We ran DD-PBE0 on HSE06 geometries on interstitial nitrogen in Si (charge 0, spin 1/2, about Cs symmetry, nucleus: Si with 4 Si at 2.33 to 2.36 Å, 3.72 Å from the atom with the most spin, mean of 2 alike) and found that its spin density integrated over the atom's Voronoi cell is 0.030 electrons.